Simulation summary

Q: What does r2SCAN meta-GGA give for Ca₂Ni₄GaP₃ (space group P4̄m2, tetragonal)?
A: The interband ε2 at 0.5 eV is 46, the interband ε2 at 0.75 eV is 30, the interband ε2 at 1 eV is 25, the interband ε2 at 1.25 eV is 18, the interband ε2 at 1.5 eV is 14 and the interband ε2 at 2 eV is 9.9.

Task: estimate the r2SCAN meta-GGA result for La₆Ru₂RhAu (space group R3, rhombohedral).
Answer: interband ε2 at 3 eV 15 and interband ε2 at 5 eV 6.1

Task: estimate the r2SCAN meta-GGA result for SrAgGa₂Al (space group I4̄m2, tetragonal).
Answer: interband ε2 at 0.5 eV 31, interband ε2 at 0.75 eV 27, interband ε2 at 1 eV 17, interband ε2 at 1.25 eV 12, interband ε2 at 1.5 eV 11 and interband ε2 at 2 eV 18

Task: estimate the r2SCAN meta-GGA result for RhPd₅In₆ (space group Cmmm, orthorhombic).
Answer: interband ε2 at 0.5 eV 49, interband ε2 at 0.75 eV 16, interband ε2 at 1 eV 6.4, interband ε2 at 1.25 eV 3.6, interband ε2 at 1.5 eV 2.7 and interband ε2 at 2 eV 5.0

Task: estimate the r2SCAN meta-GGA result for Ni2IrB (space group Cmcm).
Answer: interband ε2 at 3 eV 11 and interband ε2 at 5 eV 7.3

Task: estimate the r2SCAN meta-GGA result for LaRh₆As₄ (space group P6̄m2, hexagonal).
Answer: interband ε2 at 0.5 eV 33, interband ε2 at 0.75 eV 27, interband ε2 at 1 eV 22, interband ε2 at 1.25 eV 20, interband ε2 at 1.5 eV 21 and interband ε2 at 2 eV 23

Q: What does r2SCAN meta-GGA give for PdSn₃ (space group Cmcm, orthorhombic)?
A: The interband ε2 at 3 eV is 12 and the interband ε2 at 5 eV is 5.1.

Task: estimate the r2SCAN meta-GGA result for SrGa2Al2 (space group P4/nmm).
Answer: interband ε2 at 0.5 eV 38, interband ε2 at 0.75 eV 23, interband ε2 at 1 eV 21, interband ε2 at 1.25 eV 16, interband ε2 at 1.5 eV 18 and interband ε2 at 2 eV 29

Task: estimate the r2SCAN meta-GGA result for Zn₂InGa₂ (space group P4/mbm, tetragonal).
Answer: interband ε2 at 3 eV 3.5 and interband ε2 at 5 eV 0.92

Q: What does r2SCAN meta-GGA give for La3Ni2Ga4 (space group C2/m)?
A: The interband ε2 at 3 eV is 11 and the interband ε2 at 5 eV is 6.9.

Q: What does r2SCAN meta-GGA give for Mg2Rh2Ge (space group P4/mbm)?
A: The interband ε2 at 0.5 eV is 15, the interband ε2 at 0.75 eV is 15, the interband ε2 at 1 eV is 13, the interband ε2 at 1.25 eV is 7.1, the interband ε2 at 1.5 eV is 8.9 and the interband ε2 at 2 eV is 13.

Q: What does r2SCAN meta-GGA give for Mn₂Co₄GaAl (space group P4/mmm, tetragonal)?
A: The interband ε2 at 0.5 eV is 61, the interband ε2 at 0.75 eV is 28, the interband ε2 at 1 eV is 21, the interband ε2 at 1.25 eV is 22, the interband ε2 at 1.5 eV is 19 and the interband ε2 at 2 eV is 17.

Task: estimate the r2SCAN meta-GGA result for RhPdAl (space group I4mm, tetragonal).
Answer: interband ε2 at 3 eV 9.3 and interband ε2 at 5 eV 5.6

Task: estimate the r2SCAN meta-GGA result for BiPd₂Se₃ (space group P3̄m1, trigonal).
Answer: interband ε2 at 3 eV 13 and interband ε2 at 5 eV 3.6

Task: estimate the r2SCAN meta-GGA result for Ca₂Zn₄GaGe₃ (space group P4̄m2, tetragonal).
Answer: interband ε2 at 0.5 eV 19, interband ε2 at 0.75 eV 20, interband ε2 at 1 eV 14, interband ε2 at 1.25 eV 11, interband ε2 at 1.5 eV 11 and interband ε2 at 2 eV 20

Task: estimate the r2SCAN meta-GGA result for Sc₄Pd₂CuAg (space group R3̄m, rhombohedral).
Answer: interband ε2 at 0.5 eV 42, interband ε2 at 0.75 eV 15, interband ε2 at 1 eV 9.0, interband ε2 at 1.25 eV 7.4, interband ε2 at 1.5 eV 6.0 and interband ε2 at 2 eV 5.4

Q: What does r2SCAN meta-GGA give for CuMnS₂ (space group I4̄2d, tetragonal)?
A: The interband ε2 at 3 eV is 6.4 and the interband ε2 at 5 eV is 2.0.

Q: What does r2SCAN meta-GGA give for NbNi6Zn (space group P4/mmm)?
A: The interband ε2 at 3 eV is 18 and the interband ε2 at 5 eV is 7.3.

Q: What does r2SCAN meta-GGA give for YRhCuSi₂ (space group I4̄m2, tetragonal)?
A: The interband ε2 at 0.5 eV is 55, the interband ε2 at 0.75 eV is 44, the interband ε2 at 1 eV is 34, the interband ε2 at 1.25 eV is 23, the interband ε2 at 1.5 eV is 14 and the interband ε2 at 2 eV is 9.7.

Q: What does r2SCAN meta-GGA give for LaIr₄Ga (space group P6/mmm, hexagonal)?
A: The interband ε2 at 3 eV is 18 and the interband ε2 at 5 eV is 7.9.

Task: estimate the r2SCAN meta-GGA result for Ba3AgZn2 (space group P4/mmm).
Answer: interband ε2 at 3 eV 4.7 and interband ε2 at 5 eV 3.7

Q: What does r2SCAN meta-GGA give for Ti₄NbC₃N₂ (space group R3̄m, rhombohedral)?
A: The interband ε2 at 3 eV is 9.1 and the interband ε2 at 5 eV is 11.

Task: estimate the r²SCAN+rVV10 result for La₄Sb₂N (space group I4/mmm, tetragonal).
Answer: interband ε2 at 0.5 eV 36, interband ε2 at 0.75 eV 21, interband ε2 at 1 eV 12, interband ε2 at 1.25 eV 8.8, interband ε2 at 1.5 eV 6.3 and interband ε2 at 2 eV 7.5

Task: estimate the r2SCAN meta-GGA result for Sr₃Si₅ (space group P6̄2m, hexagonal).
Answer: interband ε2 at 3 eV 16 and interband ε2 at 5 eV 8.4